* unsupported (100) nanosheet comprising 12 cationic layers of m-HfO2 (P21/c), bare surfaces: r2SCAN+rVV10 (remark: not checked against measurements) tensile surface stress along the 5.18 Å in-plane lattice vector (compression negative) 0.79 N/m, surface stress in the in-plane direction orthogonal to the 5.18 Å edge of the surface cell (positive values tensile) -0.29 N/m, absolute shear surface stress along the 5.18 Å lattice vector 0.00 N/m